First-principles data

Calculations on NbGaSi (niobium gallium silicide) in Cmcm, No. 63 with a learned potential, on a structure that the potential relaxed and DFT didn't yield an equilibrium volume V0 from ML force field relaxation only (no DFT relaxation) of 15.29 A^3/atom, a ΔEf with both energy and relaxation from an ML potential instead of DFT of -0.475 eV/atom and a ML-potential decomposition energy (negative if stable, structure relaxed by the potential and not by DFT) of 23 meV/atom.

With r2SCAN, we obtain for Sc₆O₅N in Pmmm, No. 47 a B0 of 194 GPa.

Calculations on Ba2AgScO4 in P4/mmm with r2SCAN+rVV10 yield a ρ_calc of 5.78 g/cm³, a formation energy ΔEcp relative to the most competing phases of -1 meV/atom and a crystal binding energy relative to isolated atoms of 5.65 eV/atom.

Calculations on Nb6InSb in Pm-3 with PBEsol yield a B0 of 175 GPa.